Computed values

When Bi_Hg in CdHg3Se3Te [R3m] (1 out of 12) is calculated with r2SCAN meta-GGA, the lattice constant a is 8.918 Å, the lattice constant c is 10.98 Å, the mean distance from the doped site to its 4 nearest neighbours is 2.891 Å and the change in volume per atom is 1.910 %.
When ordered TiP0.5Sb0.5 [P6_3/mmc] is calculated with MS-B86bl, the density of states within about 0.4 eV of the Fermi level is 0.439 states/eV per atom.
When Nb2CuAl3 [P6_3/mmc] is calculated with mBEEF, the calculated band gap is 0.0 eV.
When In_Si (site 3 of 3) in Nb5Si3 [Fmmm] (1 out of 12) is calculated with vdW-DF2, the density of states within about 0.4 eV of the Fermi level is 0.455 states/eV per atom.
We ran HSE06 hybrid DFT on HfZrW2C4 [C2/m] and found that its density of states within about 0.4 eV of the Fermi level is 0.232 states/eV per atom.
When Co_Ni (site 1 of 2) in Ni2CuAl [I-4m2] (1 out of 16) is calculated with DFT (PBEsol), the substitution energy is 0.5 eV.
When the (010) facet of NbRuP [Pnma] (film thickness 3.7 Å) is calculated with r2SCAN+SOC, the work function is 4.5 eV.
We ran optB88-vdW on Si_i^0 in Ca3Cu4Si2 [C2/m] (27-site supercell, all Δμ = 0 relative to the elemental phases) (remark: doubtful: it includes the strain energy of another functional's geometry) and found that its formation energy is 0.1 eV.
When a neutral H interstitial in K2Mn3S4 [P2/c] (36-atom cell, from the pure elements) is calculated with HSE06 hybrid DFT (remark: not the ground state; doubtful: it includes the strain energy of another functional's geometry), the formation energy is 1.0 eV.
When the (10-10) facet of Ti2Ni3Cu3 [R32] (film thickness 3.9 Å) is calculated with DFT (PBEsol), the surface energy is 2.2 J/m2.
We ran r2SCAN meta-GGA on VW4Si10 [Fmmm] and found that its formation energy is -0.3 eV/atom.
We ran r2SCAN meta-GGA on a neutral Ti vacancy (site 2 of 3) in H2Ti6O13 [C2/m] (42-atom cell, from the pure elements) and found that its formation energy is 15.8 eV.